With MACE-MPA-0 (machine-learned potential), we obtain for Cu3NiV4O14 (space group P1) a transverse acoustic velocity vT in polycrystalline form of 2.636 km s⁻¹ and a Debye temperature from elastic constants of 362.9 K.
With r2SCAN, we obtain for Rh5NiIn6 (space group P2/m) a cell volume per atom of 16.3 Å³/atom.
With MACE-MPA-0 (machine-learned potential), we obtain for the point defect V_Cu⁰ (site 1 of 2) in CaPd6Cu6 (space group C2/m) (26-atom simulation cell, with respect to the elemental phases) a defect formation enthalpy ΔHf of 1.24 eV.
With PBEsol, we obtain for a neutral C interstitial in VNbMo2O10 (space group P4mm) (28-atom cell, from the pure elements) (remark: doubtful) a defect formation enthalpy ΔHf of 4.10 eV.